Calculated properties

Compound; Space group; Case; Method; Remark; Electron effective mass m* [m0]
GdAuOSe; P4/nmm; -; PBEsol+SOC; doubtful: the gap is so narrow that the bands may be inverted; 0.11
CdSnBe2Te4; C2; -; HSE; -; 0.25
C6H6S6; P21/c; at 3 GPa; rVV10; -; 1.32
CoSCl; C2/m; -; HSE; -; 0.75
CaHfN2; I41/amd; -; r²SCAN; -; 0.18
lead titanium oxide; Amm2; -; PBEsol+U; -; 0.91
A-type yttrium(III) oxide; P-3m1; -3% uniaxial strain along [11-20], other dimensions held; HSE; -; 0.76
Sr2Lu2O5; P4/mmm; -; HSE; -; 0.37
Zn2HfPbO6; R3; -; r²SCAN; -; 0.31
ScInTeS5; P1; on the lattice of InGaTeS5; r²SCAN; -; 0.92
Ga2Y3N5; C2/m; -; GGA-PBEsol; -; 0.39
MnI2; C2/m; on the lattice of MnAt2; HSE06+D3(BJ); -; 0.63
AlN; F-43m; at 9 GPa; HSE; -; 0.36
PtS; P42/mmc; +1.5% biaxial strain in the (001) plane; GGA-PBEsol; -; 1.07
CaBi2HfO6; P-6m2; -; AM05; -; 0.66
ordered Ga0.875Al0.125S; P3m1; +1% biaxial strain in the (0001) plane; HSE06+D3; -; 0.66
Bi3SbS3; P21/m; -; r²SCAN; -; 0.16
LiCa2AgCl6; R3; -; N12; -; 0.57
CI2OS; P21/c; -; r²SCAN+D3(BJ); doubtful; 0.78
In4AlP3Sb2; Imm2; at 8 GPa; GGA-PBEsol; -; 0.12
BaAl2ZrO6; P4/mmm; -; mBJ; -; 0.82
GeClF3; Cmc21; at 3 GPa; PBEsol+D3(BJ); -; 0.57
Cs2Rb2Mg4Sb3As; I4mm; on the lattice of Cs2K2Mg4Sb3As; SCAN; -; 0.32
zinc gallium oxide spinel; -; -; DFT-LDA; -; 0.24
BaSnScNbO6; R3m; -; r²SCAN; -; 1.00
Ti2RuNiBi2; I-42d; -; GGA-PBEsol; -; 0.92
ordered Zr0.5Ti0.5O2; P-421m; -1% uniaxial strain along [001]; TASK; doubtful; 3.34
C2H4As4; Cc; -; DFT-LDA; -; 0.70
UBi2O6; P-3m1; +3% biaxial strain in the (0001) plane; HSE; -; 3.72
CaTaNO2; I4/mcm; -; GGA-PBEsol; -; 0.34
RbAuF6; R-3m; -; r²SCAN; doubtful; 3.05
CaAlCl5; C2/c; -; GGA-PBEsol; -; 0.76